First-principles data

Formula & System & Functional & Remark & Isotropic hyperfine constant a(²⁹Si) [MHz] & Anisotropic ²⁹Si hyperfine constant b (A∥ = a + 2b) [MHz] \\
\hline
diamond cubic elemental silicon & substitutional S atom neighboring a substitutional Sn atom, charge +1, spin 1/2, about C3v symmetry, nucleus: Si with 4 Si at 2.35 to 2.36 Å, 8.12 Å from the atom with the most spin, mean of 3 alike & r²SCAN on HSE06 geometries & probably depends on the cell's size; the isotropic part lacks core polarization & -9.33 & -0.24 \\